Task: estimate the rev-vdW-DF2//r2SCAN+rVV10 result for PhSH adsorbed on dried amorphous SiO2, with strained, exposed Si and 1.4 free OH per nm² (intact molecule, surface coverage 0.69 nm^-2) (remark: the same calculation in r2SCAN+rVV10 missed its lab check; one small patch, and a learned potential made the glass; the surface is metastable, as it has a lower form).
Answer: energy of adsorption, negative when adsorption is favorable -1.03 eV